Relaxed structures from a DFT study of NF3 adsorbed on bare hexagonal La2O3(0001)

They can include metastable forms and reference structures, such as a clean host or a free molecule. Learned potentials proposed many of the starting structures, and made any amorphous part.

A slab (F3La36NO54), relaxed in r2SCAN+rVV10 with the first 45 atoms held:
94
Lattice="11.7859 0 0 -5.893 10.2069 0 0 0 27" pbc="T T F"
O 1.963 1.134 5
O 5.891 1.134 5
O 9.82 1.134 5
O -0.001 4.536 5
O 3.927 4.536 5
O 7.856 4.536 5
O -1.966 7.938 5
O 1.963 7.938 5
O 5.891 7.938 5
La -0.001 2.267 5.603
La 3.928 2.267 5.603
La 7.856 2.267 5.603
La -1.965 5.67 5.603
La 1.963 5.67 5.603
La 5.892 5.67 5.603
La -3.93 9.072 5.603
La -0.001 9.072 5.603
La 3.928 9.072 5.603
O 3.926 0 7.106
O 7.855 0 7.106
O 11.784 0 7.106
O 1.962 3.402 7.106
O 5.891 3.402 7.106
O 9.819 3.402 7.106
O -0.002 6.805 7.106
O 3.926 6.805 7.106
O 7.855 6.805 7.106
La 1.96 1.131 8.585
La 5.888 1.131 8.585
La 9.817 1.131 8.585
La -0.005 4.533 8.585
La 3.924 4.533 8.585
La 7.853 4.533 8.585
La -1.969 7.936 8.585
La 1.96 7.936 8.585
La 5.888 7.936 8.585
O -0.004 2.265 9.241
O 3.924 2.265 9.241
O 7.853 2.265 9.241
O -1.968 5.668 9.241
O 1.96 5.668 9.241
O 5.889 5.668 9.241
O -3.933 9.07 9.241
O -0.004 9.07 9.241
O 3.924 9.07 9.241
O 1.96 1.131 11.037
O 5.889 1.132 11.025
O 9.816 1.131 11.025
O -0.006 4.534 11.025
O 3.925 4.534 11.025
O 7.853 4.533 11.027
O -1.969 7.935 11.025
O 1.96 7.936 11.026
O 5.888 7.935 11.025
La -0.009 2.268 11.68
La 3.929 2.268 11.68
La 7.853 2.265 11.684
La -1.969 5.667 11.684
La 1.96 5.668 11.683
La 5.889 5.667 11.684
La -3.933 9.064 11.68
La -0.004 9.069 11.683
La 3.924 9.07 11.684
O 1.96 3.412 13.161
O 5.888 3.399 13.159
O 9.817 3.399 13.159
O -0.003 6.802 13.164
O 3.923 6.802 13.164
O 7.852 6.802 13.159
O -1.958 10.198 13.162
O 1.96 10.202 13.164
O 5.878 10.198 13.16
La 1.96 1.131 14.628
La 5.887 1.129 14.668
La 9.817 1.129 14.668
La -0.003 4.533 14.668
La 3.922 4.533 14.668
La 7.852 4.533 14.664
La -1.968 7.937 14.668
La 1.959 7.935 14.668
La 5.887 7.937 14.668
O -0.004 2.264 15.264
O 3.923 2.264 15.264
O 7.852 2.265 15.266
O -1.97 5.667 15.266
O 1.959 5.668 15.274
O 5.889 5.667 15.267
O -3.933 9.07 15.264
O -0.004 9.069 15.274
O 3.923 9.069 15.274
N 1.984 1.142 17.547
F 3.061 0.528 18.142
F 1.989 2.381 18.144
F 0.92 0.526 18.163

A slab (F3La36NO54), relaxed in r2SCAN+rVV10 with the first 45 atoms held:
94
Lattice="11.7859 0 0 -5.893 10.2069 0 0 0 27" pbc="T T F"
O 1.963 1.134 5
O 5.891 1.134 5
O 9.82 1.134 5
O -0.001 4.536 5
O 3.927 4.536 5
O 7.856 4.536 5
O -1.966 7.938 5
O 1.963 7.938 5
O 5.891 7.938 5
La -0.001 2.267 5.603
La 3.928 2.267 5.603
La 7.856 2.267 5.603
La -1.965 5.67 5.603
La 1.963 5.67 5.603
La 5.892 5.67 5.603
La -3.93 9.072 5.603
La -0.001 9.072 5.603
La 3.928 9.072 5.603
O 3.926 0 7.106
O 7.855 0 7.106
O 11.784 0 7.106
O 1.962 3.402 7.106
O 5.891 3.402 7.106
O 9.819 3.402 7.106
O -0.002 6.805 7.106
O 3.926 6.805 7.106
O 7.855 6.805 7.106
La 1.96 1.131 8.585
La 5.888 1.131 8.585
La 9.817 1.131 8.585
La -0.005 4.533 8.585
La 3.924 4.533 8.585
La 7.853 4.533 8.585
La -1.969 7.936 8.585
La 1.96 7.936 8.585
La 5.888 7.936 8.585
O -0.004 2.265 9.241
O 3.924 2.265 9.241
O 7.853 2.265 9.241
O -1.968 5.668 9.241
O 1.96 5.668 9.241
O 5.889 5.668 9.241
O -3.933 9.07 9.241
O -0.004 9.07 9.241
O 3.924 9.07 9.241
O 1.961 1.13 11.037
O 5.889 1.132 11.025
O 9.816 1.131 11.024
O -0.005 4.534 11.025
O 3.925 4.533 11.026
O 7.854 4.532 11.026
O -1.969 7.934 11.025
O 1.96 7.935 11.026
O 5.888 7.935 11.026
La -0.01 2.268 11.679
La 3.93 2.267 11.681
La 7.853 2.265 11.684
La -1.969 5.667 11.684
La 1.959 5.668 11.683
La 5.89 5.666 11.684
La -3.932 9.063 11.681
La -0.004 9.069 11.683
La 3.924 9.07 11.684
O 1.955 3.411 13.162
O 5.89 3.4 13.157
O 9.82 3.396 13.16
O -0.003 6.803 13.164
O 3.923 6.801 13.164
O 7.852 6.799 13.157
O -1.956 10.196 13.159
O 1.958 10.201 13.164
O 5.876 10.202 13.162
La 1.957 1.132 14.626
La 5.888 1.128 14.668
La 9.818 1.129 14.669
La -0.003 4.532 14.669
La 3.921 4.534 14.667
La 7.852 4.533 14.664
La -1.968 7.937 14.668
La 1.958 7.935 14.668
La 5.886 7.936 14.667
O -0.003 2.263 15.27
O 3.923 2.264 15.259
O 7.852 2.265 15.266
O -1.97 5.666 15.265
O 1.959 5.668 15.274
O 5.888 5.667 15.267
O -3.934 9.069 15.259
O -0.005 9.069 15.276
O 3.923 9.068 15.273
N 2.1 1.056 17.541
F 3.212 0.415 18.037
F 1.077 0.413 18.198
F 2.147 2.266 18.193

A slab (F3La36NO54), relaxed in r2SCAN+rVV10 with the first 45 atoms held:
94
Lattice="11.7859 0 0 -5.893 10.2069 0 0 0 27" pbc="T T F"
O 1.963 1.134 5
O 5.891 1.134 5
O 9.82 1.134 5
O -0.001 4.536 5
O 3.927 4.536 5
O 7.856 4.536 5
O -1.966 7.938 5
O 1.963 7.938 5
O 5.891 7.938 5
La -0.001 2.267 5.603
La 3.928 2.267 5.603
La 7.856 2.267 5.603
La -1.965 5.67 5.603
La 1.963 5.67 5.603
La 5.892 5.67 5.603
La -3.93 9.072 5.603
La -0.001 9.072 5.603
La 3.928 9.072 5.603
O 3.926 0 7.106
O 7.855 0 7.106
O 11.784 0 7.106
O 1.962 3.402 7.106
O 5.891 3.402 7.106
O 9.819 3.402 7.106
O -0.002 6.805 7.106
O 3.926 6.805 7.106
O 7.855 6.805 7.106
La 1.96 1.131 8.585
La 5.888 1.131 8.585
La 9.817 1.131 8.585
La -0.005 4.533 8.585
La 3.924 4.533 8.585
La 7.853 4.533 8.585
La -1.969 7.936 8.585
La 1.96 7.936 8.585
La 5.888 7.936 8.585
O -0.004 2.265 9.241
O 3.924 2.265 9.241
O 7.853 2.265 9.241
O -1.968 5.668 9.241
O 1.96 5.668 9.241
O 5.889 5.668 9.241
O -3.933 9.07 9.241
O -0.004 9.07 9.241
O 3.924 9.07 9.241
O 1.959 1.13 11.026
O 5.889 1.131 11.027
O 9.818 1.132 11.027
O -0.003 4.532 11.035
O 3.925 4.535 11.024
O 7.851 4.534 11.024
O -1.97 7.937 11.025
O 1.959 7.935 11.027
O 5.89 7.935 11.025
La -0.004 2.261 11.682
La 3.924 2.265 11.683
La 7.852 2.266 11.683
La -1.973 5.67 11.68
La 1.964 5.668 11.682
La 5.888 5.668 11.683
La -3.934 9.07 11.683
La -0.005 9.07 11.683
La 3.926 9.069 11.683
O 3.924 0 13.165
O 1.974 3.393 13.159
O 5.886 3.397 13.164
O 9.804 3.403 13.16
O -0.013 6.809 13.162
O 3.928 6.805 13.158
O 7.857 6.799 13.162
O 1.961 10.204 13.165
O 5.887 10.196 13.157
La -0.01 4.537 14.638
La 1.964 1.132 14.666
La 5.888 1.131 14.667
La 9.813 1.129 14.663
La 3.924 4.529 14.667
La 7.854 4.532 14.669
La -1.967 7.935 14.668
La 1.96 7.938 14.663
La 5.888 7.936 14.665
O -0.007 2.262 15.25
O 3.926 2.263 15.276
O 7.853 2.264 15.271
O -1.967 5.666 15.275
O 1.961 5.67 15.254
O 5.888 5.667 15.266
O -3.933 9.07 15.267
O -0.005 9.07 15.27
O 3.924 9.069 15.27
N 0.541 4.213 17.535
F 1.731 3.526 17.672
F -0.312 3.469 18.316
F 0.756 5.32 18.32

A slab (F3La36NO54), relaxed in r2SCAN+rVV10 with the first 45 atoms held:
94
Lattice="11.7859 0 0 -5.893 10.2069 0 0 0 27" pbc="T T F"
O 1.963 1.134 5
O 5.891 1.134 5
O 9.82 1.134 5
O -0.001 4.536 5
O 3.927 4.536 5
O 7.856 4.536 5
O -1.966 7.938 5
O 1.963 7.938 5
O 5.891 7.938 5
La -0.001 2.267 5.603
La 3.928 2.267 5.603
La 7.856 2.267 5.603
La -1.965 5.67 5.603
La 1.963 5.67 5.603
La 5.892 5.67 5.603
La -3.93 9.072 5.603
La -0.001 9.072 5.603
La 3.928 9.072 5.603
O 3.926 0 7.106
O 7.855 0 7.106
O 11.784 0 7.106
O 1.962 3.402 7.106
O 5.891 3.402 7.106
O 9.819 3.402 7.106
O -0.002 6.805 7.106
O 3.926 6.805 7.106
O 7.855 6.805 7.106
La 1.96 1.131 8.585
La 5.888 1.131 8.585
La 9.817 1.131 8.585
La -0.005 4.533 8.585
La 3.924 4.533 8.585
La 7.853 4.533 8.585
La -1.969 7.936 8.585
La 1.96 7.936 8.585
La 5.888 7.936 8.585
O -0.004 2.265 9.241
O 3.924 2.265 9.241
O 7.853 2.265 9.241
O -1.968 5.668 9.241
O 1.96 5.668 9.241
O 5.889 5.668 9.241
O -3.933 9.07 9.241
O -0.004 9.07 9.241
O 3.924 9.07 9.241
O 3.942 4.559 10.988
O 7.836 4.56 10.988
O 5.888 7.893 10.98
O 1.941 1.149 11.064
O 5.888 1.1 11.062
O 9.836 1.149 11.064
O -0.004 4.5 11.052
O -1.944 7.947 11.053
O 1.935 7.947 11.054
La -0.004 2.261 11.69
La 3.932 2.318 11.681
La 7.845 2.317 11.681
La -1.982 5.652 11.703
La 1.973 5.652 11.702
La 5.889 5.656 11.705
La -3.97 9.05 11.684
La 3.961 9.05 11.684
La -0.004 9.058 11.669
O 5.889 3.389 13.114
O 5.889 9.887 13.127
O 3.834 0.051 13.246
O 7.943 0.052 13.246
O 2.194 3.533 13.181
O 9.583 3.532 13.181
O -0.004 6.679 13.232
O -3.891 6.844 13.195
O 3.882 6.844 13.195
F -0.004 2.182 14.221
La 5.889 1.125 14.61
La 2.149 1.095 14.684
La 9.628 1.095 14.684
La -1.991 7.936 14.674
La 1.983 7.936 14.674
La 5.888 7.974 14.712
La 3.884 4.529 14.757
La 7.893 4.529 14.757
La -0.005 4.636 14.787
O 5.889 5.668 15.241
O -0.004 9.058 15.191
O 4.014 2.242 15.32
O 7.763 2.242 15.32
O -1.945 5.741 15.368
O 1.936 5.741 15.368
O -3.913 9.116 15.389
O 3.905 9.116 15.389
F -1.371 2.924 16.346
F 1.363 2.923 16.347
N -0.004 3.032 17.716
O -0.004 2.07 18.259

A slab (F3La36NO54), relaxed in r2SCAN+rVV10 with the first 45 atoms held:
94
Lattice="11.7859 0 0 -5.893 10.2069 0 0 0 27" pbc="T T F"
O 1.963 1.134 5
O 5.891 1.134 5
O 9.82 1.134 5
O -0.001 4.536 5
O 3.927 4.536 5
O 7.856 4.536 5
O -1.966 7.938 5
O 1.963 7.938 5
O 5.891 7.938 5
La -0.001 2.267 5.603
La 3.928 2.267 5.603
La 7.856 2.267 5.603
La -1.965 5.67 5.603
La 1.963 5.67 5.603
La 5.892 5.67 5.603
La -3.93 9.072 5.603
La -0.001 9.072 5.603
La 3.928 9.072 5.603
O 3.926 0 7.106
O 7.855 0 7.106
O 11.784 0 7.106
O 1.962 3.402 7.106
O 5.891 3.402 7.106
O 9.819 3.402 7.106
O -0.002 6.805 7.106
O 3.926 6.805 7.106
O 7.855 6.805 7.106
La 1.96 1.131 8.585
La 5.888 1.131 8.585
La 9.817 1.131 8.585
La -0.005 4.533 8.585
La 3.924 4.533 8.585
La 7.853 4.533 8.585
La -1.969 7.936 8.585
La 1.96 7.936 8.585
La 5.888 7.936 8.585
O -0.004 2.265 9.241
O 3.924 2.265 9.241
O 7.853 2.265 9.241
O -1.968 5.668 9.241
O 1.96 5.668 9.241
O 5.889 5.668 9.241
O -3.933 9.07 9.241
O -0.004 9.07 9.241
O 3.924 9.07 9.241
O 1.965 1.07 11.002
O 0.043 4.541 11.041
O 3.833 4.568 11.013
O -2.008 7.933 11.005
O 1.944 7.894 11.026
O 5.965 7.957 11.004
O 5.926 1.147 11.097
O 9.778 1.165 11.06
O 7.872 4.515 11.165
La 0.025 2.245 11.704
La 3.905 2.276 11.733
La 7.847 2.263 11.711
La -1.893 5.675 11.684
La 5.808 5.663 11.687
La -0.021 9.04 11.68
La 3.945 9.042 11.67
La -3.902 9.083 11.663
La 1.939 5.709 11.764
O -0.201 6.914 13.059
O 4.026 0.023 13.201
O 5.472 3.655 13.171
O 4.19 7.06 13.173
O 2.102 9.898 13.244
O 1.918 2.987 13.272
O -1.489 3.34 13.324
O 7.824 6.761 13.276
O 5.579 10.173 13.333
O 7.805 2.421 14.281
O 1.978 5.747 14.47
La 9.69 1.105 14.592
La 7.834 4.693 14.62
La 6.016 7.896 14.601
La 5.949 0.985 14.729
La -1.964 7.895 14.659
La 1.917 8.013 14.724
La 0.05 4.45 14.781
La 2.11 1.244 14.937
La 3.959 4.43 14.853
O -3.887 9.13 15.199
O -1.931 5.617 15.322
O -0.064 8.915 15.312
O 4.15 2.13 15.448
O 5.919 5.682 15.416
F -0.194 2.073 15.654
O 4.159 8.945 15.885
F 7.946 0.389 16.063
F 1.903 3.551 16.113
N 3.482 8.393 16.921
O 3.965 8.535 17.993
